Calculated properties

CuBC4N4 in P-43m, boron-site tin, site fraction 1/4 | DFT-PBEsol | total magnetic moment per cell 1 μB | largest atomic spin magnetic moment 0.036 μB
CaScSe2 in R-3m | DFT-r2SCAN | near-Fermi-level density of states (DOS, window half-width ≈ 0.2 eV) 0.487 states/eV per atom | mean carrier speed at the Fermi energy 4.637 10⁵ m/s
NbRbS3 in Cmc2_1, (010)-oriented surface, t_film = 12.2 Å | DFT-PBEsol | calculated bandgap energy 0.00 eV
Co3Zr2Hf in P-3m1, (10-10)-oriented surface, t_film = 3.8 Å | HISS (remark: doubtful: it includes the strain energy of another functional's geometry) | γ_surf 2.55 J m-2
TeSe3O8 in Pm | HSE06+D3 | average volume per atom 15.0 Å3/atom
AuSbTe in C2/c, (110)-oriented surface, t_film = 8.4 Å | DFT-HSE06 | valence band maximum below the vacuum level 5.12 eV
Ti2VCN2 in I4mm, neutral C vacancy, 30-atom cell | DFT-r2SCAN | average outward displacement of the defect's nearest neighbors 0.090 Å | maximum host-atom displacement 0.238 Å
Al4MgSr in P6/mmm | DFT-r2SCAN | average volume per atom 22.4 Å3/atom
Mg2InN in R-3m, (11-20) surface, 9.6 Å film | r2SCAN+D3(BJ)-ATM | vacuum work function 3.83 eV
MgPt7 in Fm-3m, Fe substituting for Pt (next to 12 Pt), 14.3% Fe | DFT-r2SCAN | near-Fermi-level density of states (DOS, window half-width ≈ 0.4 eV) 0.706 states/eV per atom | degree of spin polarisation around E_F -1.71 % | total magnetic moment per cell 4.835 μB | largest atomic spin magnetic moment 3.603 μB
PbSr2BaO5 in P-42m | WC (remark: doubtful: it includes the strain energy of another functional's geometry) | energy of mixing ΔE_mix (reference states: Ba3PbO5 and Sr3PbO5, both in space group P-43m) 4.329 meV atom⁻¹
CaAl2Si2-type BaMg2As2 in P-3m1, (11-20) surface, 13.4 Å film | DFT (LDA) | CBM depth below vacuum 2.67 eV
IrFeCaP2 in I-4m2 | PBEsol+DMFT | largest long-lived d-shell local moment in the paramagnetic state 0.298 μB | largest instantaneous d-electron local moment 1.685 μB
ordered Ta0.5Nb0.5W in F-43m, niobium-site zirconium, site fraction 1/8 | DFT-r2SCAN | unit cell dimension a 6.458 Å | avg. dopant–NN distance (8 neighbors) 2.833 Å | lattice volume change on a per-atom basis 0.632 %
GaVHf in I4/mmm | DFT-r2SCAN | near-Fermi-level density of states (DOS, window half-width ≈ 0.4 eV) 0.833 states/eV per atom
Co4Sc3LaGe2Si2 in I4mm | r2SCAN+rVV10 | average volume per atom 16.7 Å3/atom
AlAg3 in P-6m2 | HISS (remark: doubtful: the k-mesh, or the interpolation on it, may be too coarse) | near-Fermi-level density of states (DOS, window half-width ≈ 0.2 eV) 0.208 states/eV per atom | mean carrier speed at the Fermi energy 10.69 10⁵ m/s
Al2La2Se, (11-20)-oriented film, thickness t ≈ 9 Å (ordered-cell indices), Lu substitution at the outermost La sites | DFT-PBEsol | calculated bandgap energy 0.00 eV
CaO, oxygen-site germanium, site fraction 1/27 | DFT (LDA) (remark: doubtful: it includes the strain energy of another functional's geometry) | substitutional energy 10.82 eV
infinite-layer CuSrO2 in P4/mmm, copper-site chromium, site fraction 1/8 | DFT-PBEsol | near-Fermi-level density of states (DOS, window half-width ≈ 0.4 eV) 0.262 states/eV per atom | degree of spin polarisation around E_F 38.32 % | total magnetic moment per cell 2.93 μB | largest atomic spin magnetic moment 2.112 μB
Ga3Ba in P6_3/mmc, (10-11)-oriented surface, t_film = 14.5 Å | DFT-PBEsol | calculated bandgap energy 0.00 eV
VNbSi in Pnma, (001)-oriented surface, t_film = 3.9 Å | DFT-HSE06 | vacuum work function 4.25 eV
CdPb2STe2 in P-3m1, neutral vacancy on the tellurium sublattice, 24 atoms/cell | DFT-HSE06 | calculated largest gap near E_F 0.451 eV | calculated highest occupied to lowest unoccupied eigenvalue gap 0.403 eV
LaYPd5Ga2 in P4/mmm, Pb substituting for Ga, 1 in 8 | PET-OMAD-S (machine-learned potential) | substitutional energy 1.49 eV
Fe5Sb4 in I4/m, (110)-oriented surface, t_film = 19.6 Å | DFT-r2SCAN | net magnetization 1.30 μ_B/atom
In2FeS4 in I-42m | DFT-PBEsol | transverse sound velocity v_t of the polycrystalline aggregate 2.074 km/s | θ_D from the mean sound velocity 239.0 K
RhCaGeSi2 in I4mm | PET-OMAD-S (machine-learned potential) | bulk modulus 98 GPa
PdAg4Sn in C2/m, (010) surface, 8.5 Å film | optB88-vdW | vacuum work function 4.64 eV
PtCoLa2Ge4 in Amm2, (010)-oriented surface, t_film = 10.7 Å | DFT-PBEsol | vacuum work function 3.78 eV
Hf4CN in Cmmm, (010) surface, 7.5 Å film | DFT (LDA) | vacuum work function 3.03 eV
AgPt3 in R-3m, (11-20)-oriented surface, t_film = 8.3 Å | r2SCAN+SOC | near-Fermi-level density of states (DOS, window half-width ≈ 0.2 eV) 1.273 states/eV per atom
BaMg2SbBi in P3m1, antimony-site phosphorus, site fraction 1/9 | DFT-PBEsol | substitutional energy -0.11 eV